Within rev-vdW-DF2, H atom adsorbed on Ru(0001) at a H precoverage of 11.8 nm⁻² (1.02 nm² cell) is found to have a nearest-neighbour H_ads–Ru_surf distance of 1.87 Å.